At the vdW-DF level, Ba₃WSe₆ (Fm-3m, No. 225) shows a ΔEf of -1.26 eV per atom.